First-principles data

With rev-vdW-DF2, we obtain for O<sub>2</sub>/Ru(0001) with 1.9 acac nm⁻² preadsorbed (1.59 nm² cell, acac: acetylacetonate) (remark: an adsorbed state may be short-lived) a net Bader charge on the adsorbate of -1.02 e, a work function change on adsorption of 0.17 eV and a highest harmonic wavenumber of the adsorbate of 544 cm-1.
Calculations on SiHCl on the (110) surface of molybdenum with rev-vdW-DF2 yield a net Bader charge on the adsorbate of -0.49 e, a work function change on adsorption (one adsorbate per 1.12 nm²) of 0.23 eV and a highest harmonic wavenumber of the adsorbate of 1532 cm-1.